| formula | symmetry | case | functional | remark | result |
|---|---|---|---|---|---|
| niobium disilicide (NbSi₂) | P6₂22 | dissolved Y, rich limits set by the pure elements or spontaneous vacancies, ignoring other compounds | RPBE on r2SCAN geometries | the same calculation in r2SCAN missed its lab check; this route is in doubt | Q (V_Nb mechanism, equilibrium, Nb-rich, from the most stable site) 7.86 eV; activation energy for Nb-vacancy-mediated diffusion at equilibrium under Si-rich conditions, referenced to the most stable site 6.28 eV |
| niobium subnitride (Nb₂N) | P3̄1m | dissolved Li, rich limits set by the pure elements or spontaneous vacancies, ignoring other compounds | optB86b-vdW on r2SCAN geometries | the same calculation in r2SCAN missed its lab check | Q (V_Nb mechanism, equilibrium, Nb-rich, from the most stable site) 5.82 eV; activation energy for Nb-vacancy-mediated diffusion at equilibrium under N-rich conditions, referenced to the most stable site 4.24 eV |